Calculated properties

With RPBE on r2SCAN geometries, we obtain for solute Ta atoms in orthorhombic iridium monosilicide (IrSi) (Pnma) (element-rich limits at μi = μi(pure element) or where a vacancy formation energy reaches zero, other compounds neglected) (remark: the same calculation in r2SCAN missed its lab check; this route is in doubt) an activation energy for Ir-vacancy-mediated diffusion at equilibrium under Ir-rich conditions, referenced to the most stable site of 5.41 eV and an equilibrium activation energy for diffusion by the Ir vacancy mechanism, relative to its most stable site (Si-rich limit) of 3.14 eV.
Calculations on dissolved Re in IrO2 (P42/mnm) (rich limits set by the pure elements or spontaneous vacancies, ignoring other compounds) with optB86b-vdW on r2SCAN geometries (remark: the same calculation in r2SCAN missed its lab check; this route is in doubt) yield an activation energy for Ir-vacancy-mediated diffusion at equilibrium under Ir-rich conditions, referenced to the most stable site of 6.89 eV and an equilibrium activation energy for diffusion by the Ir vacancy mechanism, relative to its most stable site (O-rich limit) of 4.05 eV.